When the (101) NbZnAl surface in Imma (terminated by ZnAl₂ over Nb and, on the other side, terminated by Nb over Zn) is calculated with DFT-r2SCAN, the mean surface energy is 2.14 J/m² and the mean tensile surface stress averaged over directions is 2.1 N/m.

When the (010) Cu₆Zn₃Sn₃Se₄S₈ surface in Cm (terminated by Cu₄S₄ (out of Cu₆S₆) over Zn₃Sn₃Se₄S₂) is calculated with DFT-r2SCAN, the work function is 5.51 eV.